Simulation summary

According to GGA-PBEsol, MgHfAuZn (F4̄3m) has a volume of 17.4 Å³/atom.

According to r²SCAN, CuGaBr4 (I-4) has an energy of formation of -0.91 eV/atom.